Computed values

crystal  system  theory  remark  mean effective coordination number of Ti  mean bond length of Ti [Å]  mean Bader charge of Ti [e]  mean change in the bond vectors far from the dopants [Å]
free-standing ZrO2 slab (parent phase: tetragonal P42/nmc, orientation: (101), cation layers: 6)  indexed on a 3.6 × 3.6 × 5.2 Å cell, with 2 H2O taken up on each face, doped with 1 Ti for Zr per 45 Å² cell, dopants in the outermost cation layer  r²SCAN+rVV10  not checked against measurements  5.7  1.957  2.35  0.00